- CsNiP₃O₉ in R3, rhombohedral: r²SCAN+U electron effective mass m* 27.00 m0
- RbCoCr2O8 in P-1: r²SCAN+U electron effective mass m* 3.60 m0
- SrCa₅Sb₄ in C2/m, monoclinic: r²SCAN+rVV10 electron effective mass m* 0.63 m0
- LiLa3GeS7 in P63: r2SCAN electron effective mass m* 1.10 m0